Formula & System & Method & Remark & Result \\
\hline
the reaction SiOH* → OH* + Si* on Ru(0001) & - & harmonic transition-state theory on rev-vdW-DF2 & this method missed its lab check on barriers & log10 of the rate constant of the forward reaction in s⁻¹ at 200 °C -2.5; log10 of the rate constant of the forward reaction in s⁻¹ at 300 °C 0.0; log10 of the rate constant of the forward reaction in s⁻¹ at 400 °C 1.7; base-10 logarithm of the per-site reverse rate constant in s⁻¹ at 300 °C and unit coverages 7.9 \\
reaction Mo(PhMe)* + O* → Mo(cyclo[C(CH2)CHCHCHCHCH])* + OH* on Mo(110) & - & harmonic transition-state theory on optB88-vdW//rev-vdW-DF2 & the same calculation in rev-vdW-DF2 missed its lab check on barriers; the barrier may be far too high, as the path may not begin at the reactant's lowest pose & log10(k$_{f}$/s⁻¹) at 200 °C, per site at unit coverages -7.8; log10(k$_{f}$/s⁻¹) at 300 °C, per site at unit coverages -4.2; log10(k$_{f}$/s⁻¹) at 400 °C, per site at unit coverages -1.7; base-10 logarithm of the per-site reverse rate constant in s⁻¹ at 300 °C and unit coverages 0.1 \\
elementary step CCHCHCCHC* → CHCCHCHC* + C* over Rh(111) in the presence of 4.0 preadsorbed N* per nm² & slab cell with a surface area of 1.01 nm² & harmonic transition-state theory on rev-vdW-DF2 & this method missed its lab check on clean surfaces' barriers; the layer rearranges into a higher form than its reference, and a lower one may exist & log10 of the rate constant of the forward reaction in s⁻¹ at 200 °C -2.0; log10 of the rate constant of the forward reaction in s⁻¹ at 300 °C 0.8; log10 of the rate constant of the forward reaction in s⁻¹ at 400 °C 2.7; base-10 logarithm of the per-site reverse rate constant in s⁻¹ at 300 °C and unit coverages 2.5 \\